DFT results

Compound, Space group, System, Theory, Remark, Result
cubic perovskite CsPbBr3, -, under uniaxial strain of -1.5% in the [110] direction, PET-MAD-S 1.6 (machine-learned potential), -, strain energy E_s 0.465 meV atom⁻¹; axial stress under uniaxial loading (tensile positive) -0.238 GPa
MnBi2S4, -, "2D sheet, in-plane ε_xx = ε_yy = +0.5%", MACE-MPA-0 (machine-learned potential), -, strain energy E_s 0.346 meV atom⁻¹; mean in-plane stress (σ_xx + σ_yy)/2 (negative in compression) 0.569 N/m
A15 Mo3Pt, Pm-3n, +1% biaxial strain in the (111) plane, EAM (force field), -, strain energy E_s 3.661 meV atom⁻¹; mean in-plane stress (negative in compression) 3.680 GPa
SnSiO4, P2, +3% uniaxial strain along [100], PBEsol, -, strain energy E_s 2.600 meV atom⁻¹; axial stress under uniaxial loading (tensile positive) 2.054 GPa
hexagonal NiPt, P-6m2, under uniaxial strain of +1.2% in the [0001] direction, r²SCAN, doubtful, strain energy E_s 1.774 meV atom⁻¹
trigonal WMoS3Se, P3m1, "(0001) biaxial strain, ε = -1.2%", PET-OMat-S+D3(BJ) (machine-learned potential), -, strain energy E_s 4.176 meV atom⁻¹; mean in-plane stress (negative in compression) -3.152 GPa
RhPtPb4, I422, +6.75% shear strain between [001] and [110], PET-OMAD-S (machine-learned potential), -, strain energy E_s 6.130 meV atom⁻¹; shear stress component 1.344 GPa
TlGaPAs, P3m1, -2% uniaxial strain along [0001], MACE-MPA-0 (machine-learned potential), -, strain energy E_s 2.709 meV atom⁻¹; axial stress under uniaxial loading (tensile positive) -1.664 GPa
spinel Ni2GeO4, -, "(001) biaxial strain, ε = +0.8%", rigid-ion Morse (force field), -, strain energy E_s 1.097 meV atom⁻¹; mean in-plane stress (negative in compression) 2.142 GPa
chalcopyrite MgSiN2, -, under uniaxial strain of -0.8% in the [001] direction, HSE06, doubtful: it includes the strain energy of another functional's geometry, strain energy E_s -0.347 meV atom⁻¹
alpha-GeS, -, "(100) biaxial strain, ε = +1%", LDA, -, strain energy E_s 1.403 meV atom⁻¹; mean in-plane stress (negative in compression) 1.175 GPa
NaZnP, P4/nmm, +3% uniaxial strain along [001], PET-OMAD-S (machine-learned potential), -, strain energy E_s 2.991 meV atom⁻¹; axial stress under uniaxial loading (tensile positive) 1.636 GPa
monoclinic ZrTi2NiSi4, Pm, applied [100]–[010] shear of +4.5%, PET-OMat-S (machine-learned potential), -, strain energy E_s 5.512 meV atom⁻¹; shear stress component 2.643 GPa
orthorhombic Cs2Pt3S2Se2, Fmm2, "(001) biaxial strain, ε = +1%", PET-OMAD-S+D3(BJ) (machine-learned potential), -, strain energy E_s 1.445 meV atom⁻¹; mean in-plane stress (negative in compression) 0.854 GPa
cubic CsTlCl3, Fm-3m, under uniaxial strain of +1% in the [110] direction, PBEsol, -, strain energy E_s 0.063 meV atom⁻¹; axial stress under uniaxial loading (tensile positive) 0.083 GPa
Ge2P2Te, -, "2D sheet, in-plane ε_xx = ε_yy = -2.4%", MACE-MPA-0 (machine-learned potential), -, strain energy E_s 16.09 meV atom⁻¹; mean in-plane stress (σ_xx + σ_yy)/2 (negative in compression) -4.858 N/m